Simulation summary

1. LiBaP in P63/mmc, neutral F interstitial, 24-atom cell: optPBE-vdW (remark: doubtful: the moment doesn't fit the electron count, so bands are partly filled on this k-mesh) total spin moment per cell 0.632 μ_B, maximum local spin moment 0.082 μ_B
2. Hf2ZrCrN4 in Pmmm: hybrid DFT (HSE06) DOS near E_F (about ±0.4 eV) 0.230 states/eV per atom, spin polarization near the Fermi level 0.93 %, Hill shear modulus 172.7 GPa, modulus of elasticity (Hill average) 421.2 GPa, maximum local spin moment 2.931 μ_B, Poisson's ratio (Hill) 0.219
3. Au₅AgSi in P4/mmm, neutral Ag interstitial (Agᵢ), 28-atom supercell, referenced to the pure elements: PET-OMAD-S (machine-learned potential) defect formation energy 0.77 eV
4. Mg4ZrZn5 in P4/mmm, (110) surface, 6.8 Å film: DFT (PBEsol) workfunction 3.98 eV
5. Hf₂Cr₃Al in R-3m: r²SCAN+SOC DOS near E_F (about ±0.4 eV) 1.050 states/eV per atom
6. LiYbCu₂P₂ in P-3m1, (10-10) facet, 10.2 Å thick: hybrid DFT (HSE06) (remark: doubtful) workfunction 5.13 eV
7. Sc₄Pt₃Ga in R-3m: DFT (r2SCAN) lattice parameter along the a axis 4.662 Å, unit cell dimension c 22.96 Å
8. Ba₆IrPt₂ in R-3, Ba-site La (LaBa), sublattice concentration 1/24: DFT (r2SCAN) lattice parameter along the a axis 7.834 Å, unit cell dimension c 22.38 Å, mean dopant-site bond length (CN = 3) 2.797 Å, lattice volume change on a per-atom basis -0.834 %
9. SrPd₂Bi₂ in P-1, Bi-site Sb (SbBi) (5-fold site), sublattice concentration 1/12: DFT (PBEsol) ΔE_sub -0.57 eV
10. InGa₄Al₂P₇ in R3m, neutral Ga antisite on the P site (GaP) (site 4 of 7), 42-atom simulation cell: DFT (r2SCAN) (remark: doubtful: the moment doesn't fit the electron count, so bands are partly filled on this k-mesh) total spin moment per cell 1.75 μ_B, maximum local spin moment 0.263 μ_B
11. Rb2PdF3Cl in Amm2: hybrid DFT (HSE06) calculated energy gap between occupied and unoccupied states 3.618 eV
12. ordered AlP₀.₄Sb₀.₆ in Imm2: MACE-MPA-0 (machine-learned potential) Debye temperature from elastic constants 325.7 K
13. MgAg2SiS4 in I-42m, (100) surface, 8.2 Å film: DFT (PBEsol) ionization potential 5.72 eV
14. TaMo3C2N2 in P-6m2: r²SCAN+SOC formation enthalpy -0.52 eV atom⁻¹
15. Nb2Pt3S8Se2 in P-3m1, neutral Se vacancy, 45-atom cell, from the pure elements: SevenNet-0 (machine-learned potential) (remark: doubtful: it includes the strain energy of another functional's geometry) defect formation energy 0.58 eV
16. Mg₂Cd₄SeTe₅ in Pmm2, Mg-site Cu (CuMg) (site 2 of 2), sublattice concentration 1/4: DFT (r2SCAN) calculated widest band gap in the vicinity of the Fermi level 1.252 eV, calculated energy gap between occupied and unoccupied states 0.000 eV
17. Pt₂Au in I4/mmm, (110) facet, 7.9 Å thick: r²SCAN+SOC (remark: doubtful: it includes the strain energy of another functional's geometry) surface energy γ 1.75 J m-2
18. SrCa₃Pt in Pm-3m, neutral Sr antisite on the Ca site (SrCa), 40-atom supercell, referenced to the pure elements: GAM (remark: doubtful: it includes the strain energy of another functional's geometry) defect formation energy 0.17 eV
19. SrGe₂As₂, neutral Ge vacancy (VGe) in a sheet, 35-atom simulation cell: HSEsol (remark: doubtful) ionization potential 5.15 eV
20. barium pentatitanate (BaTi₅O₁₁) in P2₁/c, neutral Ba vacancy (VBa), 68-atom simulation cell: DFT (r2SCAN) mean radial shift ⟨Δr⟩ of the defect's first neighbours (negative if inward) 0.048 Å, max. displacement of host atoms 0.246 Å
21. WAs in Cmcm: TPSS (remark: doubtful: it includes the strain energy of another functional's geometry) formation enthalpy 0.18 eV atom⁻¹
22. Nb4AlSiC2 in P-6m2, As substituting for Si, 1 in 4: DFT (PBEsol) ΔE_sub -0.11 eV
23. Nb₈Au in I4/mmm, (101) facet, 9.5 Å thick: hybrid DFT (HSE06) workfunction 3.59 eV
24. PtAgBi₂ in P-3m1: HSE12 calculated band gap 0.00 eV
25. Sr₃Au₂ in R-3, Au-site Ag (AgAu), sublattice concentration 1/12: DFT (r2SCAN) DOS near E_F (about ±0.4 eV) 0.668 states/eV per atom
26. TmBi₂O₄Cl in P4/mmm, Cl-site S (SCl), sublattice concentration 1/4: DFT (PBEsol) lattice parameter along the a axis 3.809 Å, unit cell dimension c 8.759 Å, mean dopant-site bond length (CN = 20) 3.501 Å, lattice volume change on a per-atom basis -1.712 %
27. Y₄SbAsSe₂ in P2/m: HSE12 DOS near E_F (about ±0.4 eV) 0.274 states/eV per atom
28. Ti4GaN2 in Cmcm: SevenNet-l3i5 (machine-learned potential) B_0 165 GPa
29. full-Heusler MnCo2Ge, Y substituting for Mn, 1 in 8: DFT (r2SCAN) lattice parameter along the a axis 5.749 Å, mean dopant-site bond length (CN = 8) 2.588 Å, lattice volume change on a per-atom basis 3.395 %
30. ZrNbNO₃ in P2₁, neutral O vacancy (VO) (next to 1 Nb and 2 Zr), 24-atom supercell, referenced to the pure elements: MACE-MPA-0 (machine-learned potential) defect formation energy 4.88 eV
31. Mn₂CoSn in F-43m, Mn-site Ti (TiMn) (next to 4 Mn and 4 Sn), sublattice concentration 1/16: DFT (r2SCAN) (remark: doubtful: the run may have ended in a false, metastable or unconverged electronic or spin state) lattice parameter along the a axis 6.214 Å, mean dopant-site bond length (CN = 8) 2.712 Å, lattice volume change on a per-atom basis 0.520 %
32. beta-FeB₄O₇, Fe-site Al (AlFe), sublattice concentration 1/4: r²SCAN+rVV10 (remark: doubtful: the run may have ended in a false, metastable or unconverged electronic or spin state) ΔE_sub -1.58 eV